Within the study of a defect (r2SCAN+rVV10, against HSE06's band edges), interstitial H in PbCuBr3 (space group Cmcm) is found to have a defect's formation energy in mid-gap, under the growth that favours it of 1.46 eV. Tl_Pb in As2O8Pb3 (space group C2, monoclinic) was studied in the study of a defect (r2SCAN, against HSE06's band edges), where its defect's formation energy in mid-gap, under the growth that favours it equals -0.15 eV.